{"formula": "AlGe₂TaO₆", "sg": "#225", "xc": "vdW-DF-C09", "average electron effective mass [m0]": 0.27}
{"formula": "ordered Ga₀.₂₅Al₀.₇₅N", "sg": "#6", "xc": "DFT-r2SCAN", "average electron effective mass [m0]": 0.29}
{"formula": "Cd₂ZnS₂Se", "sg": "#156", "case": "+2.25% (0001) biaxial strain", "xc": "DFT-PBE", "average electron effective mass [m0]": 0.11}
{"formula": "ordered Sn₀.₂Si₀.₈C", "sg": "#160", "case": "+1.5% (0001) biaxial strain", "xc": "GFN1-xTB (tight binding)", "average electron effective mass [m0]": 0.65}
{"formula": "Sc₃GaO₆", "sg": "#146", "xc": "revTPSS", "average electron effective mass [m0]": 1.77}
{"formula": "Pb₂TiSnO₆", "sg": "#87", "xc": "DFT-PBEsol", "average electron effective mass [m0]": 0.33}
{"formula": "Sc₂InGaO₆", "sg": "#146", "case": "under biaxial strain of -2.25% in the (0001) plane, other dimensions fixed", "xc": "DFT-PBEsol", "average electron effective mass [m0]": 0.50}
{"formula": "CaSn₂ZnO₄", "sg": "#107", "xc": "PBE+D3", "average electron effective mass [m0]": 0.38}
{"formula": "ordered MgS₀.₈₇₅Se₀.₁₂₅", "sg": "#156", "case": "[0001] axis strained uniaxially by +1%", "xc": "DFT-r2SCAN", "average electron effective mass [m0]": 0.27}
{"formula": "CuBiBr₄", "sg": "#166", "xc": "DFT-r2SCAN", "remark": "doubtful", "average electron effective mass [m0]": 0.54}
{"formula": "Ge₄SSeTe₂", "sg": "#6", "xc": "rev-vdW-DF2", "average electron effective mass [m0]": 0.22}
{"formula": "ordered Hf₀.₅Zr₀.₅Se₂", "case": "sheet, uniaxially strained in-plane by -2.4%, normal to a shortest lattice vector", "xc": "GLLB-SC", "average electron effective mass [m0]": 0.30}
{"formula": "Sc₂In₂AlN₅", "sg": "#160", "case": "+1.6% (0001) biaxial strain", "xc": "DFT-PBEsol", "average electron effective mass [m0]": 0.40}
{"formula": "SnGe₂Si₃N₈", "sg": "#5", "case": "+1% (001) biaxial strain", "xc": "WC", "average electron effective mass [m0]": 0.30}
{"formula": "Li₂TaNbO₆", "sg": "#148", "case": "under biaxial strain of +2% in the (0001) plane, other dimensions fixed", "xc": "DFT-PBE", "average electron effective mass [m0]": 0.58}
{"formula": "CuTaS₃", "sg": "#62", "xc": "optB88-vdW", "average electron effective mass [m0]": 0.83}
{"formula": "orthorhombic magnesium germanium nitride", "case": "under biaxial strain of +3% in the (001) plane, other dimensions fixed", "xc": "DFT-PBEsol", "average electron effective mass [m0]": 0.22}
{"formula": "dwornikite (H₂NiSO₅)", "case": "[001] axis strained uniaxially by -1%", "xc": "DFT-PBE", "remark": "doubtful", "average electron effective mass [m0]": 4.18}
{"formula": "ScGe₂SbS₅", "sg": "#156", "xc": "rev-vdW-DF2", "remark": "doubtful", "average electron effective mass [m0]": 0.77}
{"formula": "Pb₂CaI₆", "sg": "#156", "xc": "PBE+D3(BJ)", "average electron effective mass [m0]": 0.35}
{"formula": "potassium orthovanadate", "sg": "#121", "xc": "DFT-PBEsol", "remark": "doubtful", "average electron effective mass [m0]": 0.87}
{"formula": "tin nitride", "sg": "#220", "xc": "DFT-PBEsol", "remark": "doubtful: the gap is so narrow that the bands may be inverted", "average electron effective mass [m0]": 0.09}
{"formula": "Si₂CGe", "sg": "#122", "case": "-1% (001) biaxial strain", "xc": "DFT-PBEsol", "average electron effective mass [m0]": 0.23}
{"formula": "Sn₈S₂Se₅Te", "sg": "#6", "xc": "rev-vdW-DF2", "average electron effective mass [m0]": 0.19}